Simulation summary

According to r2SCAN ΔSCF on r2SCAN+rVV10 geometries, a surface O atom (bonded to 2 Ga, and to B of the adsorbate; 0.9 Å above the adsorbate-free surface's top heavy atom) beside reacted B2H6 (split into B2H5 (on O) and H (on Ga)) on bare β-Ga2O3 (010) surface (θ = 0.73 nm⁻²) (remark: its lab check passed, but had no case like this; the surface is metastable, as it has a lower form; other products may be lower) has a core-level O 1s binding energy (from the vacuum level of the adsorbate-free surface, calibrated to one measured line) of 537.89 eV, a core-level O 1s binding-energy shift (relative to the substrate's own line) of 1.55 eV, an initial-state part of the O 1s shift (relative to the substrate's own line) of 1.14 eV and a final-state (screening) part of the O 1s shift (relative to the substrate's own line) of 0.41 eV. At the RPBE//rev-vdW-DF2 level, the reaction Ir(cyclo[CH2CH2CHCHCH2CHCHCH])(EtCp)* → Ir(EtCp)* + cyclo[CH2CH2CHCHCH2CHCHCH]* on Ir(100) (remark: an adsorbate's ring lies on the surface, and has nearly left its metal; DFT didn't follow the whole path) shows an activation barrier from the adsorbed reactant of 1.24 eV. According to B2GP-PLYP-D3(BJ)//ωB97X-D3(BJ), gaseous Ge(MeCp)2 (name: bis(methylcyclopentadienyl)germanium) (remark: not checked against measurements) has a vertical ionization energy of 7.58 eV, an adiabatic ionization energy (the cation is rearranged) of 6.98 eV, an adiabatic electron affinity (the anion is rearranged) of 0.21 eV and an anion vertical detachment energy (the anion is rearranged) of 1.30 eV. At the PBEsol ΔSCF on r2SCAN geometries level, the (In_Hf + F_O) complex in monoclinic HfO2 (charge -2, on the O site with 3 Hf at 2.04 to 2.14 Å, atom: In with 4 O at 2.13 to 2.70 Å, part of the defect) (remark: such values missed their lab check, which had only other elements) shows a core-level In 3d binding-energy shift (relative to In on Hf's site at charge -1) of -0.53 eV. At the HSE06-D3(BJ)//r2SCAN+rVV10 level, the etch step H2O2(g) → H2O (near the surface, with no covalent bond to it) + O (on the site's neighbour Si and a further C), with the surface's Si-C parted (the first reaction of H2O2 near the C-Si back bond of (*Si)3CH) on 4H-SiC(000-1), with one H on each top C atom (0.98 nm² cell) (remark: r2SCAN+rVV10 missed its lab check on barriers; a structure isn't fully relaxed; another bond may react more easily; on the hexagonally stacked one of this polytype's two terraces) shows an activation barrier (from the adsorbed state) of 2.26 eV, a transition-state energy (relative to the separated reactants) of 2.03 eV, a reverse barrier of 4.24 eV and an overall barrier (largest rise from any state to a later one) of 2.26 eV. At the ωB97X-D3(BJ) (ωB97X-V for some structures) level, the gas-phase protolysis Ru(Me-amd)2(CO)2 + CH3CH(CH3)OH → Ru(CH3CH(CH3)O)(Me-amd)(CO)2 + HMe-amd (HMe-amd: N,N'-dimethylacetamidine, Me-amd: N,N'-dimethylacetamidinate) shows a reaction entropy at 298 K and 1 bar of 11.7 J/(mol K) and a zero-point contribution to the reaction enthalpy of -0.6 kJ/mol. At the TASK level, an O vacancy near the interface of SiO2 on Si0.75Ge0.25(110) strained to Si (5.1 Å into the amorphous SiO2 from interface 1, at a site bonded to 2 Si) (remark: one site in one model; shallow levels aren't counted) shows a stable charge across the gap of Si0.75Ge0.25 of 0.00 e. According to harmonic transition-state theory on rev-vdW-DF2, the reaction CCHNH2* → CCHNH* + H* on Co/Si-terminated CoSi2(110) (remark: this method missed its lab check on barriers) has a log10 of the forward rate constant in s⁻¹ (200 °C) of 2.5, a log10 of the forward rate constant in s⁻¹ (300 °C) of 4.1, a log10 of the forward rate constant in s⁻¹ (400 °C) of 5.2 and a log10 of the backward rate constant in s⁻¹ (300 °C, per site at unit coverages) of 2.5. At the r2SCAN+rVV10 level, a loss peak (mostly the scissor of NH2 bonded to Ga) in the infrared difference spectrum (after less before, reacting groups only, field normal to the surface, 20 cm-1 line width) of the step N-H* + SiMe3(NMe2) → N-SiMe3* + HNMe2 on GaN(10-10) with NH2 and H coadsorbed one per site on all first-layer Ga and N atoms respectively (1.0 nm² per periodic cell) (remark: not checked against measurements; the product may have lower forms) shows an infrared intensity lost (per cell, as that of one line of the same height) of 17 km/mol. According to r2SCAN+rVV10//rev-vdW-DF2, the HCO adsorbate on the Ru(10-15) slab with a pre-existing adlayer of 1.8 Cp rings/nm² (slab cell with a surface area of 1.69 nm²) (remark: the same calculation in rev-vdW-DF2 missed its lab check on clean surfaces) has a formation energy (against CH4(g), H2O(g) and H2(g)) of 0.73 eV. At the r2SCAN level, an In atom (bonded to 6 O; 3.23 Å from the defect) at interstitial H (charge -1; as a hydroxyl; nearest metals Ga at 2.4 Å, Ga at 2.5 Å, Ga at 2.7 Å, Ga at 2.8 Å and In at 3.2 Å) in amorphous InGaO_x (In/Ga = 1/2) (remark: such values missed their lab check, which had only other elements; a learned potential made the glass; it may ionize in a larger cell; metals trap two of the electrons, and in HSE06 such forms are almost never as stable as charge +1) shows a quadrupole coupling C_Q of ¹¹⁵In of 145 MHz and a field-gradient asymmetry η of 0.72. At the LDA level, Ge,Ce-codoped polar orthorhombic Hf0.5Zr0.5O2 (Pca2₁) with 6.25% Ge and 6.25% Ce on the cation sites (fully relaxed, single Hf14Zr14Ge2Ce2O64 SQS) (remark: not checked against measurements) shows a mean optical permittivity of 5.46. According to r2SCAN+rVV10, Ce-doped polar orthorhombic Hf0.5Zr0.5O2 (Pca2₁) with Ce on 12.5% of cation sites ((111)-oriented film at +2% biaxial strain, single Hf14Zr14Ce4O64 special quasirandom structure, lowest unconstrained polarization-switching path found for 32 formula units) (remark: not checked against measurements) has a switching barrier of 19.3 meV per formula unit. At the transition-state theory on rev-vdW-DF2 on r2SCAN+rVV10 geometries level, one Kr atom in amorphous-phase Sc2O3 (remark: not checked against measurements; a learned potential made the glass; uncertain by an order of magnitude or more; a real film may be far more permeable; in some cells a lower path may be missing, or counted from a lower form of the glass, or one of the path's saddles is unconfirmed, so the barrier may be too low) shows a log10 of the permeability in mol/(m s Pa) (dilute gas, 25 °C, median over 5 cells) of -112.7, a log10 of the permeability in mol/(m s Pa) (dilute gas, 200 °C, median over 5 cells) of -76.3 and a log10 of the permeability in mol/(m s Pa) (dilute gas, 400 °C, median over 5 cells) of -57.9. According to optB88-vdW on rev-vdW-DF2 geometries, an ordered monolayer of the sulfonic acid C6H6O3S (R-SO3H → RSO3* + H*, R = phenyl, H* on a surface anion) on bare hexagonal La2O3(0001) (4.99 molecules per nm², 2 per cell) (remark: this kind of calculation missed its lab check; such changes were mostly too negative; includes a rearrangement of the surface) has a change in work function on coating (the step in the vacuum level, with no band bending) of -1.36 eV. At the PBEsol level, TaAl3 in I4/mmm (D022 structure, uniaxial tension along [100] at a constant hydrostatic pressure of 8 GPa, all other stress components relaxed, stress and strain measured from the hydrostatic state) (remark: not checked against measurements; in r2SCAN an instability sets in before the peak) shows an ideal tensile strength (first peak of the true stress) of 23.7 GPa and an engineering tensile strain at the peak stress of 13.8 %.